Compound	System	Functional	Result
gas-phase conversion of In(CH3)3 to In(CH3)2I via protonolysis by HI with release of CH4	-	PW6B95-D3(BJ)//ωB97X-D3(BJ)	enthalpy of reaction at 298 K -191.2 kJ mol⁻¹
gaseous Ru(allyl)Br	name: (allyl)bromoruthenium	ωB97M-V//ωB97X-D3(BJ)	Ru 4d contribution to the orbital from which the electron is removed in vertical ionisation 73 %; Br 4p contribution to the orbital from which the electron is removed in vertical ionisation 19 %; rms radius of the hole orbital for vertical ionization 1.6 Å